MACE-MPA-0 (machine-learned potential) gives HfGe3O8 [P2/m] an enthalpy of formation of -2.2 eV/atom.
WC gives TaNb6N7 [P-6m2, No. 187] a computed ε(lowest unoccupied) − ε(highest occupied) of 0.000 eV.
PBE predicts that neutral N in an interstitial position in ZnAl6 [R-3m, No. 166] (calculated in a cell of 28 atoms) has an electronic density of states near the Fermi level (within about 0.4 eV) of 0.355 states/eV per atom.
PBE gives Ag on the Zn site in Mg3ZnO4 [Pm-3m, No. 221] (1 of 4 replaced) a length of lattice vector a of 4.304 Å, an average bond length at the dopant site (6 nearest neighbors) of 2.273 Å and a relative change in volume per atom of 2.226 %.